Calculated properties

1. akimotoite (MgSiO₃), pressure: 9 GPa: PBEsol compression modulus 242 GPa; vs experimental value: MgSiO3 (ilmenite structure, R-3) at ambient pressure: bulk modulus 212 GPa (298 K, adiabatic)